Simulation summary

Pu3Ru2Hg (P4/mmm) was studied in GGA-PBE, where its largest atom-resolved magnetic moment equals 5.44 μ_B, its Js equals 0.79 T, its spin polarization ratio at the Fermi energy (absolute value) equals 60 % and its FM stabilisation energy against the most favourable competing order equals -8 meV per magnetic atom.

Within r2SCAN+U, CrSiO₃ (Pmma, orthorhombic) is found to have a largest atom-resolved magnetic moment of 3.01 μ_B, a Js of 0.00 T and a FM stabilisation energy against the most favourable competing order of -71.7 meV per magnetic atom.

Within GGA-PBE, Mg₂TbCa (Fm3̄m, cubic) is found to have a density of 3.53 g/cc, a formation energy with respect to competing phases of 24 meV/atom and a density of states at the Fermi energy of 1.00 per eV per atom.

Within r2SCAN+rVV10, RuPS (P2₁/c, monoclinic) is found to have a first-step O₂ uptake by mass of 16.2 %.

Within r2SCAN+U, MoCoCl₅ (C2/m, monoclinic) is found to have a largest atom-resolved magnetic moment of 2.64 μ_B, a Js of 0.00 T and a FM stabilisation energy against the most favourable competing order of -8 meV per magnetic atom.

Within GGA-PBE, CrMnNaO₄ (Imma, orthorhombic) is found to have a ΔEf of -1.83 eV atom⁻¹.

Within r2SCAN meta-GGA, Mn₂PrSb₃O₁₂ (P3, trigonal) (remark: 4f levels left out) is found to have a theoretical electronic band gap of 1.43 eV.

CsTcCl5 (C2/m) was studied in r2SCAN+rVV10, where its ΔEf equals -1.43 eV atom⁻¹.

Within r2SCAN linear response, Monte Carlo, FeSr₃O₅ (P4/mmm, tetragonal) (transition: Curie) is found to have a Curie point from linear-response theory of 472 K.

Within r2SCAN meta-GGA, Cd₉Ba₂Li₈ (R3̄m, rhombohedral) is found to have a theoretical electronic band gap of 0.00 eV.

BiEuSr₂O₆ (R3̄, rhombohedral) was studied in r2SCAN+rVV10, where its density equals 6.92 g/cc, its formation energy with respect to competing phases equals 17 meV/atom and its energy of cohesion equals 5.12 eV atom⁻¹.

Within GGA-PBE, Sc₂YGdO₆ (Pmc2₁, orthorhombic) is found to have a largest atom-resolved magnetic moment of 6.79 μ_B, a Js of 0.00 T and a FM stabilisation energy against the most favourable competing order of -3 meV per magnetic atom.